Calculated properties

compound; system; method; remark; result
amorphous In-Ga oxide (In:Ga = 3:1); "In atom (bonded to 5 O; to 6 O without the defect; 2.57 Å from the defect) at an O vacancy (charge 0; the missing O was bonded to 3 In; nearest metals In at 1.6 Å, In at 2.2 Å, In at 2.6 Å, In at 2.8 Å and Ga at 3.0 Å)"; LAK on r2SCAN geometries; "such values missed their lab check, which had only other elements; a learned potential made the glass"; C_Q (e²qQ/h) of ¹¹⁵In 238 MHz
amorphous indium-gallium oxide (2:1 In:Ga); "In atom (bonded to 7 O; 2.75 Å from the defect) at interstitial H (charge -1; as a hydroxyl; nearest metals Ga at 2.3 Å, In at 2.4 Å, In at 2.5 Å, In at 2.7 Å and In at 2.8 Å)"; HSE06 on r2SCAN geometries; "such values missed their lab check, which had only other elements; a learned potential made the glass; it may ionize in a larger cell; metals trap two of the electrons, and in HSE06 such forms are almost never as stable as charge +1"; C_Q (e²qQ/h) of ¹¹⁵In -188 MHz
amorphous indium-zinc oxide (2:1 In:Zn); In atom (bonded to 6 O at 2.10 to 2.30 Å) (the higher in coupling of 2 such), pristine, quenched model 3; LAK on r2SCAN geometries; "such values missed their lab check, which had only other elements; a learned potential made the glass"; C_Q (e²qQ/h) of ¹¹⁵In 161 MHz
amorphous indium gallium zinc oxide with an atomic ratio of In:Ga:Zn = 2:3:1; "In atom (bonded to 5 O; to 6 O without the defect; 2.52 Å from the defect) at an O vacancy (charge +2; the missing O was bonded to 1 In and 2 Ga; nearest metals Ga at 1.9 Å, Ga at 2.3 Å, In at 2.5 Å, In at 3.0 Å and Ga at 3.2 Å)"; LAK on r2SCAN geometries; "such values missed their lab check, which had only other elements; a learned potential made the glass"; C_Q (e²qQ/h) of ¹¹⁵In 198 MHz
amorphous In-Ga-Zn oxide (In:Ga:Zn = 5:1:3); "In atom (bonded to 6 O; 3.57 Å from the defect) at interstitial H (charge -1; as H on metal; nearest metals In at 2.0 Å, In at 2.0 Å, Zn at 2.6 Å, Zn at 3.0 Å and Ga at 3.2 Å)"; HSE06 on r2SCAN geometries; "such values missed their lab check, which had only other elements; a learned potential made the glass; usually not the lowest form at this charge; the sign means little, as η is near 1"; C_Q (e²qQ/h) of ¹¹⁵In 144 MHz
amorphous indium gallium zinc oxide with an atomic ratio of In:Ga:Zn = 4:1:1; "In atom (bonded to 5 O and 1 H; to 6 O without the defect; 2.03 Å from the defect) at an O vacancy holding two H (charge +2; as one H on metal and a hydroxyl; the missing O was bonded to 4 In; nearest metals In at 2.1 Å, In at 2.3 Å, In at 2.5 Å, In at 2.6 Å and Ga at 3.3 Å)"; HSE06 on r2SCAN geometries; "such values missed their lab check, which had only other elements; a learned potential made the glass"; C_Q (e²qQ/h) of ¹¹⁵In -192 MHz
amorphous indium-zinc oxide (5:1 In:Zn); "In atom (with a share of the trapped electrons; neighbours O at 2.11, 2.17, 2.24, 2.26 and 2.34 Å; nearest metal In at 2.91 Å; 2.42 Å from the defect) at an O vacancy holding one H (charge -1; as H on metal; the missing O was bonded to 4 In; nearest metals In at 2.0 Å, In at 2.2 Å, In at 2.3 Å, In at 2.4 Å and Zn at 3.3 Å)"; LAK on r2SCAN geometries; "such values missed their lab check, which had only other elements; a learned potential made the glass; it may ionize in a larger cell; metals trap two of the electrons, and in HSE06 such forms are almost never as stable as charge +1"; "C_Q (e²qQ/h) of ¹¹⁵In 189 MHz; asymmetry parameter of the nuclear quadrupole interaction 0.53"
amorphous indium gallium zinc oxide with an atomic ratio of In:Ga:Zn = 3:1:1; In atom (bonded to 6 O at 2.10 to 2.33 Å), pristine, quenched model 8; LAK on r2SCAN geometries; "such values missed their lab check, which had only other elements; a learned potential made the glass; the sign means little, as η is near 1"; C_Q (e²qQ/h) of ¹¹⁵In -229 MHz
amorphous InGaZnO4 (cooled at 3 K/ps); "In atom (bonded to 5 O; 3.59 Å from the defect) at an O vacancy holding one H (charge -1; as H on metal; the missing O was bonded to 2 In and 1 Zn; nearest metals In at 1.8 Å, In at 1.9 Å, Zn at 2.2 Å, Ga at 3.3 Å and Zn at 3.5 Å)"; DFT-r2SCAN; "such values missed their lab check, which had only other elements; a learned potential made the glass; it may ionize in a larger cell; metals trap two of the electrons, and in HSE06 such forms are almost never as stable as charge +1"; "C_Q (e²qQ/h) of ¹¹⁵In -99 MHz; asymmetry parameter of the nuclear quadrupole interaction 0.73"
amorphous indium gallium zinc oxide with an atomic ratio of In:Ga:Zn = 10:1:1; "In atom (with a share of the trapped electrons; neighbours O at 2.08, 2.11, 2.14 and 2.30 Å; nearest metal In at 2.86 Å; 1.54 Å from the defect) at an O vacancy (charge 0; the missing O was bonded to 4 In; nearest metals In at 1.5 Å, In at 1.9 Å, In at 2.4 Å, In at 2.6 Å and In at 3.7 Å)"; HSE06 on r2SCAN geometries; "such values missed their lab check, which had only other elements; a learned potential made the glass; includes a lasting rearrangement of the glass"; "C_Q (e²qQ/h) of ¹¹⁵In -109 MHz; asymmetry parameter of the nuclear quadrupole interaction 0.40"
amorphous indium gallium zinc oxide with an atomic ratio of In:Ga:Zn = 3:2:1; In atom (bonded to 5 O at 2.07 to 2.29 Å), pristine, quenched model 4; LAK on r2SCAN geometries; "such values missed their lab check, which had only other elements; a learned potential made the glass"; C_Q (e²qQ/h) of ¹¹⁵In 147 MHz
am-In2O3; "In atom (bonded to 6 O; 3.54 Å from the defect) at interstitial H (charge -1; as a hydroxyl; nearest metals In at 2.6 Å, In at 2.7 Å, In at 2.7 Å, In at 2.9 Å and In at 3.5 Å)"; HSE06 on r2SCAN geometries; "such values missed their lab check, which had only other elements; a learned potential made the glass; it may ionize in a larger cell; metals trap two of the electrons, and in HSE06 such forms are almost never as stable as charge +1; includes a lasting rearrangement of the glass"; C_Q (e²qQ/h) of ¹¹⁵In 102 MHz
amorphous indium-zinc oxide (1:1 In:Zn); "In atom (bonded to 5 O; 2.57 Å from the defect) at interstitial H (charge +1; as a hydroxyl; nearest metals In at 2.6 Å, In at 2.7 Å, In at 2.8 Å, Zn at 3.0 Å and In at 3.1 Å)"; DFT-r2SCAN; "such values missed their lab check, which had only other elements; a learned potential made the glass"; "C_Q (e²qQ/h) of ¹¹⁵In 304 MHz; asymmetry parameter of the nuclear quadrupole interaction 0.57"
amorphous indium gallium zinc oxide with an atomic ratio of In:Ga:Zn = 1:4:1; "In atom (with a share of the trapped electrons; neighbours O at 2.07, 2.18, 2.34 and 2.47 Å; nearest metal Ga at 2.64 Å; 1.81 Å from the defect) at an O vacancy (charge 0; the missing O was bonded to 1 In, 1 Ga and 1 Zn; nearest metals Ga at 1.5 Å, In at 1.8 Å, Zn at 2.5 Å, Ga at 3.3 Å and Ga at 3.5 Å)"; DFT-r2SCAN; "such values missed their lab check, which had only other elements; a learned potential made the glass"; "C_Q (e²qQ/h) of ¹¹⁵In -372 MHz; asymmetry parameter of the nuclear quadrupole interaction 0.71"
amorphous indium-gallium oxide (1:1 In:Ga); "In atom (bonded to 5 O; 2.64 Å from the defect) at an O vacancy holding one H (charge -1; as H on metal; the missing O was bonded to 3 In and 1 Ga; nearest metals Ga at 1.9 Å, In at 2.4 Å, In at 2.6 Å, In at 2.7 Å and In at 3.1 Å)"; HSE06 on r2SCAN geometries; "such values missed their lab check, which had only other elements; a learned potential made the glass; it may ionize in a larger cell; metals trap two of the electrons, and in HSE06 such forms are almost never as stable as charge +1; includes a lasting rearrangement of the glass"; C_Q (e²qQ/h) of ¹¹⁵In 131 MHz
amorphous indium gallium zinc oxide with an atomic ratio of In:Ga:Zn = 5:1:6; "In atom (bonded to 5 O; 3.33 Å from the defect) at interstitial H (charge +1; as a hydroxyl; nearest metals Ga at 2.4 Å, In at 2.6 Å, Zn at 2.9 Å, In at 3.1 Å and In at 3.2 Å)"; DFT-r2SCAN; "such values missed their lab check, which had only other elements; a learned potential made the glass; the sign means little, as η is near 1"; "C_Q (e²qQ/h) of ¹¹⁵In 177 MHz; asymmetry parameter of the nuclear quadrupole interaction 0.94"
amorphous In-Ga-Zn oxide (In:Ga:Zn = 1:1:4); "In atom (with a share of the trapped electrons; neighbours O at 2.06, 2.09 and 2.13 Å; nearest metal Zn at 2.76 Å; 1.78 Å from the defect) at an O vacancy (charge 0; the missing O was bonded to 1 In and 2 Zn; nearest metals Zn at 1.6 Å, Zn at 1.7 Å, In at 1.8 Å, Zn at 2.8 Å and In at 3.0 Å)"; LAK on r2SCAN geometries; "such values missed their lab check, which had only other elements; a learned potential made the glass; the sign means little, as η is near 1"; "C_Q (e²qQ/h) of ¹¹⁵In -165 MHz; asymmetry parameter of the nuclear quadrupole interaction 0.87"
amorphous indium gallium zinc oxide with an atomic ratio of In:Ga:Zn = 2:1:3; "In atom (bonded to 6 O; to 5 O without the defect; 3.48 Å from the defect) at interstitial H (charge -1; as H on metal; nearest metals Zn at 1.7 Å, Zn at 1.7 Å, Zn at 2.6 Å, Zn at 2.7 Å and Zn at 3.0 Å)"; DFT-r2SCAN; "such values missed their lab check, which had only other elements; a learned potential made the glass; usually not the lowest form at this charge; includes a lasting rearrangement of the glass; the sign means little, as η is near 1"; "C_Q (e²qQ/h) of ¹¹⁵In 172 MHz; asymmetry parameter of the nuclear quadrupole interaction 0.97"
amorphous indium-zinc oxide (1:5 In:Zn); "In atom (bonded to 4 O; to 5 O without the defect; 2.54 Å from the defect) at an O vacancy (charge 0; the missing O was bonded to 2 In and 2 Zn; nearest metals In at 1.2 Å, Zn at 2.0 Å, In at 2.5 Å, Zn at 2.7 Å and Zn at 3.6 Å)"; DFT-r2SCAN; "such values missed their lab check, which had only other elements; a learned potential made the glass"; "C_Q (e²qQ/h) of ¹¹⁵In -238 MHz; asymmetry parameter of the nuclear quadrupole interaction 0.42"
amorphous indium-zinc oxide (1:2 In:Zn); "In atom (bonded to 5 O and 1 H; to 5 O without the defect; 1.96 Å from the defect) at interstitial H (charge -1; as H on metal; nearest metals Zn at 1.8 Å, In at 2.0 Å, Zn at 2.8 Å, Zn at 3.0 Å and In at 3.0 Å)"; LAK on r2SCAN geometries; "such values missed their lab check, which had only other elements; a learned potential made the glass; usually not the lowest form at this charge"; C_Q (e²qQ/h) of ¹¹⁵In -123 MHz
amorphous indium-gallium oxide (1:2 In:Ga); "In atom (neighbours O at 2.15, 2.24, 2.25, 2.26 and 2.33 Å; H at 1.77 Å; nearest metal Ga at 3.29 Å; 1.77 Å from the defect) at interstitial H (charge -1; as H on metal; nearest metals In at 1.8 Å, Ga at 2.3 Å, Ga at 2.5 Å, In at 3.0 Å and In at 3.1 Å)"; HSE06 on r2SCAN geometries; "such values missed their lab check, which had only other elements; a learned potential made the glass; usually not the lowest form at this charge; the sign means little, as η is near 1"; "C_Q (e²qQ/h) of ¹¹⁵In 275 MHz; asymmetry parameter of the nuclear quadrupole interaction 0.96"
amorphous indium gallium zinc oxide with an atomic ratio of In:Ga:Zn = 1:1:2; "In atom (bonded to 5 O and 1 H; to 6 O without the defect; 2.40 Å from the defect) at an O vacancy holding one H (charge +1; as H on metal; the missing O was bonded to 2 In and 2 Zn; nearest metals Zn at 1.7 Å, In at 2.2 Å, In at 2.5 Å, Zn at 2.7 Å and Ga at 3.2 Å)"; LAK on r2SCAN geometries; "such values missed their lab check, which had only other elements; a learned potential made the glass"; C_Q (e²qQ/h) of ¹¹⁵In 157 MHz